Computed values

Calculations on a (10-11)-oriented trigonal Rh5Te8 surface (space group No. 164) with r2SCAN+rVV10 yield a γ_surf of 0.70 J m-2.